First-principles data

formula	case	functional	remark	result
methylated amorphous SiO2 with 2.8 × 10¹⁴ Si-CH3/cm² and 1.4 × 10¹⁴ OH/cm² (SiOCH model)	reaction O-H* + Ru(EtCp)2 → O-Ru(EtCp)* + EtCpH (Ru(EtCp)2 = bis(ethylcyclopentadienyl)ruthenium) at a full inhibitor layer of (diethylamino)trimethylsilane (bound by SiMe3(NEt2) + H* → SiC3H9* + C4H11N; 0.7 per nm²), 1.45 nm² supercell	rev-vdW-DF2//r²SCAN+rVV10	not checked against measurements; one patch of a glass that a learned potential made; the slab may have a lower form	ΔE‡ relative to the separated reactants 1.83 eV; ΔE‡ (from the adsorbed state) 2.55 eV; shift of the transition-state energy by the inhibitor, inhibited less uninhibited surface, each at its best site 0.63 eV; reaction energy to the adsorbed products, relative to the separated reactants 1.00 eV; reaction energy from the separated reactants to the separated products 2.39 eV
clean Mo(110)	reaction SiH3(NiPr2) → SiH3* + NiPr2* (SiH3(NiPr2) = (diisopropylamino)silane) at a full inhibitor layer of butanethiol (bound by BuSH → C4H9S* + ½ H2; 5.9 per nm²), 1.54 nm² supercell	optB88-vdW//r²SCAN+rVV10	not checked against measurements; a structure isn't fully relaxed; from a constrained structure, not a true saddle; the inhibitors move aside, over an unknown barrier	ΔE‡ relative to the separated reactants 5.78 eV; ΔE‡ (from the adsorbed state) 6.35 eV; shift of the transition-state energy by the inhibitor, inhibited less uninhibited surface, each at its best site 8.00 eV
amorphous Al2O3 with 7.2 OH per nm²	reaction O-H* + Mo(NtBu)2(NMe2)2 → O-Mo(NtBu)2(NMe2)* + HNMe2 (Mo(NtBu)2(NMe2)2 = bis(tert-butylimido)bis(dimethylamido)molybdenum) at a full inhibitor layer of bis(dimethylamino)dimethylsilane (bound by SiMe2(NMe2)2 + H* → SiC4H12N* + C2H7N; 1.8 per nm²), 1.11 nm² cell	HSE06-D3(BJ)//r²SCAN+rVV10	not checked against measurements; an unconfirmed saddle; one patch of a glass that a learned potential made; the slab has a lower form	ΔE‡ relative to the separated reactants 0.53 eV; shift of the transition-state energy by the inhibitor, inhibited less uninhibited surface, each at its best site 1.74 eV
amorphous Si3N4 with 4.3 NH2 and 4.3 NH per nm²	reaction N-H* + MoCl5 → N-MoCl4* + HCl at a full inhibitor layer of benzotriazole (bound by benzotriazole + NH2* → C6H4N3* + NH3; 3.4 per nm²), less one molecule per cell,, 1.16 nm² cell	HSE06-D3(BJ)//r²SCAN+rVV10	not checked against measurements; from a constrained structure, not a true saddle; its edge-sharing tetrahedra may be unusually reactive; one patch of a glass that a learned potential made; the products lie above the transition state; the slab has a lower form	ΔE‡ relative to the separated reactants -1.00 eV; shift of the transition-state energy by the inhibitor, inhibited less uninhibited surface, each at its best site 0.26 eV
clean W(110)	reaction [CH3O3S]* + Hf(NMe2)4 → NMe2* + [CH3O3S]Hf(NMe2)3* (Hf(NMe2)4 = tetrakis(dimethylamido)hafnium) at a full inhibitor layer of methanesulfonic acid (bound by MeSO3H → CH3SO3* + ½ H2; 6.1 per nm²), less one molecule per cell,, 1.48 nm² supercell	r²SCAN+rVV10	not checked against measurements; a lower path may exist; an unconfirmed saddle	ΔE‡ relative to the separated reactants 1.27 eV
OH-terminated amorphous HfO2 (6.7 OH nm⁻²)	reaction O-H* + RuO4 → O-RuO3(OH)*, 1.19 nm² supercell	HSE06-D3(BJ)//r²SCAN+rVV10	r2SCAN+rVV10 missed its lab check on barriers; one patch of a glass that a learned potential made	ΔE‡ relative to the separated reactants 0.78 eV
clean Ru(0001)	reaction HfCp(NMe2)3 → C11H22HfN3* + H* (by C-H scission; HfCp(NMe2)3 = (cyclopentadienyl)tris(dimethylamido)hafnium) at a full inhibitor layer of bis(dimethylamino)dimethylsilane (bound by SiMe2(NMe2)2 → SiC6H17N2* + ½ H2; 1.9 per nm²), 1.57 nm² supercell	optB88-vdW//r²SCAN+rVV10	not checked against measurements; an unconfirmed saddle; the inhibitors move aside, over an unknown barrier	ΔE‡ relative to the separated reactants 0.30 eV; ΔE‡ (from the adsorbed state) 1.26 eV; shift of the transition-state energy by the inhibitor, inhibited less uninhibited surface, each at its best site 2.47 eV
a-SiCN:H with 39 at.% H (modeled as Si36N22C28H54)	reaction Si-C + H2O → Si-OH + H-C of one molecule with one Si-C bond, 3-bond average, typical sites	r²SCAN+rVV10	barely checked against measurements; the glass is a bond-switching model; probably about 0.2 eV too low, to judge by coupled cluster on molecules	ETS (vs. free gas + empty glass) 2.27 eV; ETS − E(lowest state of the molecule beside the bond) 2.65 eV